formula, system, theory, remark, Si-29 contact hyperfine constant [MHz], A_dip(²⁹Si) (A∥ = A_iso + 2A_dip) [MHz]
silicon (Si), "Al_Si–V_Si pair, charge 0, spin 1/2, about C2h symmetry, nucleus: Si with 4 Si at 2.34 to 2.36 Å, 2.36 Å from the atom with the most spin, mean of 4 alike", r²SCAN on HSE06 geometries, sensitive to the k-mesh; the isotropic part lacks core polarization, -3.64, -2.20